rhombohedral Ga2AlIn2Sb5 (R3m)
functional: r2SCAN
mean atomic volume: 31.5 Å3/atom

Ti3Cu (Pm-3n)
functional: HSE06
remark: without LO-TO splitting
top zone-centre optical mode: 309 cm^-1

Ta3TiV2Cu2 (Pmm2)
functional: r2SCAN
density: 11.16 g/cm3
average nearest-neighbor distance: 2.537 Å
a-axis lattice constant: 4.880 Å
b: 5.046 Å
cell length c: 4.951 Å
average bond length from Ti to its 14 closest atoms: 2.885 Å

tetragonal SrAl2S4 (I422)
functional: HISS
elastic Debye temperature θD: 350.1 K